Calculated properties

Q: What does HISS give for the (11-20) surface of MgHg3SeTe3 [R3m] (9.1 Å film)?
A: The calculated minimum direct band gap is 1.893 eV.

Q: What does HSE06 hybrid DFT give for a Pb atom occupying an In lattice site in intermetallic Ca5In [P4/mmm] (site fraction 1/4) (remark: doubtful)?
A: The substitution energy is -0.30 eV.

Task: estimate the r2SCAN meta-GGA result for ZnAlAsS(11-20) [R3m] (d_slab = 7.8 Å).
Answer: calculated minimum direct band gap 2.581 eV

Task: estimate the HSEsol result for Pb3Sn2Se2Te3(11-20) [R3m] (d_slab = 8.8 Å).
Answer: ionization potential (IP) 4.84 eV

Task: estimate the WC result for trigonal Rb2GeF6 (remark: doubtful: it includes the strain energy of another functional's geometry).
Answer: formation enthalpy -2.75 eV/atom

Q: What does r2SCAN meta-GGA give for intermetallic Ag3Sn(100) [I4/mmm] (d_slab = 8.4 Å)?
A: The work function is 4.34 eV.

Q: What does r2SCAN meta-GGA give for a Tl atom occupying an In lattice site (site 2 of 4) in intermetallic RhIn5 [Pmma] (site fraction 1/20)?
A: The unit-cell edge length a is 8.908 Å, the b is 4.167 Å, the lattice parameter c is 7.372 Å, the mean distance between the dopant and the closest atom is 2.839 Å and the volume change per atom is 0.533 %.

Task: estimate the DFT (PBEsol) result for a (100) slab of SrMnIrP2 (strontium manganese iridium phosphide) [I-4m2] (d_slab = 7.9 Å).
Answer: net spin moment 0.45 μB per atom

Task: estimate the DFT (PBEsol) result for Cd2SnSiAs4(100) [I-4] (d_slab = 6.0 Å).
Answer: ionization potential (IP) 4.71 eV

Task: estimate the rev-vdW-DF2 result for Y4PoTe3 [Pm-3m].
Answer: volume per atom 29.8 Å³/atom

Task: estimate the DFT-LDA result for intermetallic IrPd5(11-20) [P-6m2] (d_slab = 8.2 Å) (remark: doubtful: it includes the strain energy of another functional's geometry).
Answer: surface energy per unit area 2.43 J/m2

Q: What does PET-OMat-S (machine-learned potential) give for the (110) surface of Ca5Zn4Ge [P4/mmm] (5.1 Å film)?
A: The surface energy per unit area is 0.54 J/m2.